First-principles data

formula & space group & case & method & remark & result \\
\hline
O₄ScV & P2₁, No. 4 & - & r²SCAN & - & net magnetization 0.00 μB/atom \\
BeGe5Sb2 & P-4m2 & - & r²SCAN & - & average volume per atom 24.1 A^3/atom \\
Ga₂Mn₃Th & P6/mmm, No. 191 & - & r²SCAN & - & average volume per atom 18.2 A^3/atom \\
LiCa2Mn2P3 & Cmcm & - & r²SCAN & - & energy of the lowest non-ferromagnetic order relative to the ferromagnetic state -375 meV per magnetic atom \\
FeP₄Si₂ & Cm, No. 8 & - & r²SCAN+rVV10 & - & net magnetization 0.00 μB/atom \\
Ca3NbO5 & P1 & - & r²SCAN & - & average volume per atom 13.0 A^3/atom \\
Sr3ScAs3 & Pnma & - & r²SCAN & - & shear elastic modulus 23.5 GPa; E 59.2 GPa \\
Al₅FeNbV & I4mm, No. 107 & double counting: fixed, bands: pbesol, kelvin: 600 & PBEsol+DMFT at 600 K with a fixed double counting, paramagnetic & - & DMFT gap in the paramagnetic phase 0.0 eV; largest persistent on-site moment along one axis in the paramagnetic DMFT solution 1.81 μ_B; largest DMFT instantaneous on-site magnetic moment (z component) 2.26 μ_B \\
FePd₆Tm & P4/mmm, No. 123 & - & r²SCAN & 4f moments left out; the magnetic order is undecided & net magnetization 0.54 μB/atom \\
La4CuTi2O11 & P4/mmm & - & HSE06 & - & calculated band gap 2.53 eV \\
In2IrO5 & C2/m & - & r²SCAN & - & density 8.57 g/cm^3; energy above the convex hull of competing phases 92 meV atom⁻¹; cohesive energy E_c 4.69 eV per atom; electronic density of states at the Fermi level N(E_F) 0.18 per eV per atom \\
MnPd3Au5 & Imm2 & - & r²SCAN & - & E_form -0.22 eV per atom \\
MnNb & Pm-3m, No. 221 & double counting: fixed, bands: r2scan, kelvin: 600 & r²SCAN+DMFT at 600 K with a fixed double counting & - & magnetic-ion PDOS normalized to the total DOS at the poorer DMFT gap edge (0 when the gap is absent or determined by a wide band) 0.00 % \\
BaCl₂ & P-62m, No. 189 & - & DD-RSH-CAM with spin-orbit coupling & - & calculated E_g^dir − E_g (DD-RSH-CAM) 0.00 eV \\
C₂CaO₆Sn & P6₃/mmc, No. 194 & - & r²SCAN & - & density 3.42 g/cm^3; energy above the convex hull of competing phases 210 meV atom⁻¹; cohesive energy E_c 5.53 eV per atom \\
O₄ThV & I4₁/amd, No. 141 & - & r²SCAN & - & density 6.57 g/cm^3; energy above the convex hull of competing phases 48 meV atom⁻¹; cohesive energy E_c 7.03 eV per atom \\
SrCoGe & I41md & - & r²SCAN & - & average volume per atom 22.8 A^3/atom \\
NbSn₂Ti & C2, No. 5 & - & r²SCAN & - & E_form -0.25 eV per atom \\
CaY2NiO5 & Pnma & - & r²SCAN+U & - & net magnetization 0.00 μB/atom \\
Cu₂La₂O₅ & Pbam, No. 55 & - & r²SCAN+U & - & m_net per magnetic atom (spins free to rotate) 0.00 μ_B \\
NSr & C2/m, No. 12 & - & r²SCAN & - & net magnetization 0.00 μB/atom \\
C₅TaTi₅ & C2/m, No. 12 & - & r²SCAN & - & average volume per atom 11.2 A^3/atom \\
BaTe₆WY₂ & P-1, No. 2 & - & r²SCAN & - & average volume per atom 35.2 A^3/atom \\
Ba6Cu2Nb5O21 & P2/m & - & r²SCAN & - & density 6.20 g/cm^3; cohesive energy E_c 6.11 eV per atom \\
B₂GeNiO₆ & R-3, No. 148 & - & r²SCAN+U & - & average volume per atom 8.6 A^3/atom \\
As₄Ba₃Hg₂Mn₄ & I4/mmm, No. 139 & - & r²SCAN & - & net magnetization 0.00 μB/atom \\
AsCs₂K & F-43m, No. 216 & - & r²SCAN & - & net magnetization 0.00 μB/atom \\
HfNa₃O₅W & C2/m, No. 12 & - & r²SCAN+U & - & density 7.07 g/cm^3; energy above the convex hull of competing phases 123 meV atom⁻¹ \\
N₅P₃(210) surface & Pna2₁, No. 33 & - & r²SCAN & - & surface energy γ 1.29 J/m^2 \\
Cr2Si & I4/mmm & - & r²SCAN & - & largest local moment 1.39 μ_B; μ_0M_s 0.00 T; magnitude of the spin polarisation P at the Fermi energy 0.00 %; energy of the lowest non-ferromagnetic order relative to the ferromagnetic state -24 meV per magnetic atom \\
Mg9Sb4As2 & C2/m & (11-1) surface & r²SCAN+rVV10 & - & surface energy γ 0.66 J/m^2 \\
Ti2CrSn4 & P-1 & no spin & r²SCAN & - & average volume per atom 20.5 A^3/atom \\